Simulation summary

BABF (BaAl(BO$_{3}$)F$_{2}$) (P$\bar{6}$2c) by r²SCAN+rVV10 → shear modulus of elasticity 46 GPa, elastic modulus 116 GPa
N1 Pr2 (R$\bar{3}$m) by DFT (r2SCAN) → incompressibility 58 GPa
Cr1 Gd8 Lu7 O24 (P$\bar{1}$) by hybrid DFT (HSE06) → calculated electronic band gap 5.0 eV
ordered Hg$_{0.25}$Zn$_{0.75}$O(010) slab (Pmn2$_{1}$) by DFT (r2SCAN) → surface energy σ 0.8 J/m²